At the r2SCAN+rVV10 level, Ge–Te–Se glass (33 at.% Ge, 14 at.% Te and 53 at.% Se) (remark: a learned potential made the glass; this method failed its lab check; its conductivities tend to be low) shows a k_AF (T = 100 K) of 0.131 W m-1 K-1, a k_AF (T = 150 K) of 0.140 W m-1 K-1, a k_AF (T = 200 K) of 0.144 W m-1 K-1, a k_AF (T = 250 K) of 0.146 W m-1 K-1, a k_AF (T = 400 K) of 0.149 W m-1 K-1 and a k_AF (T = 500 K) of 0.149 W m-1 K-1.
According to r2SCAN, SiBaAlOx glass (Si:Ba:Al = 53:36:11) (remark: a learned potential made the glass) has a static dielectric constant of 9.211.
At the HSE06 level, B at an interstitial site (Bᵢ) in ZrO glass (atomic ratio Zr:O = 33.3:66.7) (remark: this method failed its lab check; a learned potential made the glass) shows a σ[ε(+3/+1)] over sites, level referenced to the VBM of 0.27 eV.
At the r2SCAN+rVV10 level, Ga–Ge–As–Se glass (12 at.% Ga, 11 at.% Ge, 28 at.% As and 49 at.% Se) (remark: a learned potential made the glass) shows a mass density ρ_m of 4.655 g/cc, a Young's modulus of 26.828 GPa, a mean coordination of 2.860, an avg. bond length of 2.432 Å and an E_form of -0.214 eV/atom.
According to r2SCAN+rVV10, amorphous Al79Ti21 oxide (remark: a learned potential made the glass) has a harmonic c_V at 500 K of 0.958 J/(g K) and a harmonic c_V at 600 K of 1.01 J/(g K).
At the r2SCAN+rVV10 level, As–Sb–Te–S glass (5 at.% As, 25 at.% Sb, 45 at.% Te and 25 at.% S) (remark: a learned potential made the glass; its conductivities tend to be high) shows a Cahill–Pohl κ_min at 300 K of 0.26 W m-1 K-1, a high-temperature k_min from the Cahill model of 0.26 W m-1 K-1, a longitudinal speed of sound of 2.29 km/s and a S-wave velocity of 1.24 km/s.
According to r2SCAN, amorphous Zr54Ti24Ni22 (remark: a learned potential made the glass) has a dens. of 6.48 g/cc.
According to r2SCAN+rVV10, Si-Mg-B-O-N glass (cation ratio Si:Mg:B = 63:21:16, N/(N+O) = 0.21) (remark: a learned potential made the glass) has an avg. bond length of 1.726 Å and an E_form of -2.451 eV/atom.
At the r2SCAN+rVV10 level, AlHfNbOx glass (Al:Hf:Nb = 39:37:24) (remark: a learned potential made the glass) shows a harmonic c_V at 100 K of 0.148 J/(g K), a harmonic c_V at 150 K of 0.233 J/(g K), a harmonic c_V at 200 K of 0.304 J/(g K), a harmonic c_V at 250 K of 0.359 J/(g K), a harmonic c_V at 300 K of 0.401 J/(g K) and a harmonic c_V at 400 K of 0.457 J/(g K).
According to r2SCAN, BaAlSiOx glass (Ba:Al:Si = 39:34:27) (remark: a learned potential made the glass) has a static dielectric constant of 9.656.
According to r2SCAN, amorphous Hf70Cu30 (remark: a learned potential made the glass; this method failed its lab check) has a thermal conductivity κ at 600 K of 8.65 W m-1 K-1.
At the r2SCAN+rVV10 level, amorphous Ti59Ba41 oxide (remark: a learned potential made the glass) shows a harmonic c_V at 500 K of 0.527 J/(g K) and a harmonic c_V at 600 K of 0.543 J/(g K).
At the r2SCAN+rVV10 level, amorphous Si60La21B19 oxide (remark: a learned potential made the glass) shows a harmonic c_V at 100 K of 0.231 J/(g K), a harmonic c_V at 150 K of 0.339 J/(g K), a harmonic c_V at 200 K of 0.428 J/(g K), a harmonic c_V at 250 K of 0.502 J/(g K), a harmonic c_V at 300 K of 0.563 J/(g K) and a harmonic c_V at 400 K of 0.658 J/(g K).
According to r2SCAN+rVV10, GaSnZnOx glass (Ga:Sn:Zn = 35:33:32) (remark: a learned potential made the glass) has a harmonic c_V at 500 K of 0.515 J/(g K) and a harmonic c_V at 600 K of 0.532 J/(g K).
At the r2SCAN+rVV10 level, BSiCaOx glass (B:Si:Ca = 69:23:8) (remark: a learned potential made the glass) shows a harmonic c_V at 500 K of 1.11 J/(g K) and a harmonic c_V at 600 K of 1.20 J/(g K).
According to r2SCAN+rVV10, amorphous As41Se59 (remark: a learned potential made the glass; this method failed its lab check; its conductivities tend to be low) has a k_AF (T = 600 K) of 0.160 W m-1 K-1.
According to r2SCAN+rVV10, amorphous Sb31As19Se50 (remark: a learned potential made the glass) has a harmonic c_V at 100 K of 0.204 J/(g K), a harmonic c_V at 150 K of 0.236 J/(g K), a harmonic c_V at 200 K of 0.250 J/(g K), a harmonic c_V at 250 K of 0.258 J/(g K), a harmonic c_V at 300 K of 0.262 J/(g K) and a harmonic c_V at 400 K of 0.267 J/(g K).
At the r2SCAN+rVV10 level, TiHfNbSiOx glass (Ti:Hf:Nb:Si = 64:14:13:9) (remark: a learned potential made the glass; this method failed its lab check; its conductivities tend to be low) shows a k_AF (T = 100 K) of 0.444 W m-1 K-1, a k_AF (T = 150 K) of 0.649 W m-1 K-1, a k_AF (T = 200 K) of 0.801 W m-1 K-1, a k_AF (T = 250 K) of 0.912 W m-1 K-1, a k_AF (T = 400 K) of 1.10 W m-1 K-1 and a k_AF (T = 500 K) of 1.16 W m-1 K-1.
According to r2SCAN+rVV10, an amorphous solid of 57.5% SiO2, 18.3% CaO, 9.9% MgO, 11.0% Na2O, 3.3% Li2O by moles (remark: a learned potential made the glass) has a dens. of 2.56 g/cc.
According to r2SCAN, Fe–Ta–C glass (71 at.% Fe, 20 at.% Ta and 9 at.% C) (remark: a learned potential made the glass) has a dens. of 10.2 g/cc.
At the r2SCAN level, amorphous Si52Ca30Al18 oxide (remark: a learned potential made the glass) shows a static dielectric constant of 6.966.
At the r2SCAN+rVV10 level, Hf-Si-Al-O-N glass (cation ratio Hf:Si:Al = 54:39:7, N/(N+O) = 0.5) (remark: a learned potential made the glass) shows a harmonic c_V at 100 K of 0.124 J/(g K), a harmonic c_V at 150 K of 0.188 J/(g K), a harmonic c_V at 200 K of 0.243 J/(g K), a harmonic c_V at 250 K of 0.288 J/(g K), a harmonic c_V at 300 K of 0.324 J/(g K) and a harmonic c_V at 400 K of 0.373 J/(g K).
According to HSE06, interstitial C in amorphous In2O3 (mean over sites) (remark: this method failed its lab check; a learned potential made the glass; often metastable) has a (+4/+2) defect level above the top of the valence band of 2.23 eV and a (+4/+2) defect level below the bottom of the conduction band of -0.15 eV.
According to r2SCAN, amorphous Zr67Co33 (remark: a learned potential made the glass; this method failed its lab check) has a phononic thermal conductivity k_ph at 300 K of 0.63 W m-1 K-1.
At the r2SCAN+rVV10 level, Si:H glass (5 at.% H, ρ = 2.381 g/cm³) (remark: a learned potential made the glass) shows a cell pressure of 3.1 GPa.
At the r2SCAN+rVV10 level, ZrHfTaOx glass (Zr:Hf:Ta = 76:14:10) (remark: a learned potential made the glass) shows a Cahill–Pohl κ_min at 300 K of 1.0 W m-1 K-1, a high-temperature k_min from the Cahill model of 1.2 W m-1 K-1, a longitudinal speed of sound of 5.45 km/s and a S-wave velocity of 2.88 km/s.
At the r2SCAN+rVV10 level, amorphous Si52Al48 oxide (remark: a learned potential made the glass; this method failed its lab check; its conductivities tend to be low) shows a k_AF (T = 600 K) of 1.22 W m-1 K-1.
At the HSE06 level, Fe at an interstitial site (Feᵢ) in TiO glass (atomic ratio Ti:O = 33.3:66.7) (remark: this method missed its lab check; a learned potential made the glass; only 2 of 6 sites gave a value) shows a site-to-site standard deviation of the vertical transition level (+3 → +4) relative to the valence band maximum of 0.12 eV.
According to r2SCAN+rVV10, Si-Sr-O-N glass (cation ratio Si:Sr = 62:38, N/(N+O) = 0.37) (remark: a learned potential made the glass; this method failed its lab check; its conductivities tend to be low) has a k_AF (T = 600 K) of 0.815 W m-1 K-1.
According to a learned potential, SiMgOx glass (Si:Mg = 78:22) has a ρ_mass of 2.306 g/cc, a number density n of 69.264 atoms/nm³ and an average cation CN of 4.106.
According to r2SCAN+rVV10, SiCaOx glass (Si:Ca = 95:5) (remark: a learned potential made the glass) has a dens. of 2.34 g/cc.
According to r2SCAN, Si-B-O-N glass (cation ratio Si:B = 70:30, N/(N+O) = 0.09) (remark: a learned potential made the glass) has a static dielectric constant of 4.045.